{"formula": "BN", "case": "recoiling B atom, hexagonal BN structure, bonded to 3 N, 192-atom cell at 0 K, at r2SCAN+rVV10's lattice, kicked about 3° off [-1010], 3° from pointing at a bonded neighbour, on a line that passes 0.1 Å from the N atom 1.4 Å ahead, one trajectory after a recoil of 39.1 eV", "xc": "PBEsol on r2SCAN geometries", "remark": "not checked against measurements", "energy stored in the relaxed damage [eV]": 8.75}